First-principles data

vdW-DF-cx predicts that the neutral Vac_Ti defect in orthorhombic TiVGe4 (space group F222, no. 22) (36 atoms per supercell) has a DOS near EF (about ±0.4 eV) of 0.464 states/eV per atom.
PBE+D3(BJ) predicts that a sheet of BiSbSe2Te (space group P2/m) (2 layers) has a directionally averaged hole effective mass (harmonic mean) of 0.321 mₑ.